Crystal	Method	net magnetic moment μ [μ_B/atom]	measured
B20 manganese silicide	vdW-DF2	0.49	saturation moment per atom 0.2 μB (B20, spontaneous moment per Mn; helimagnetic in zero field)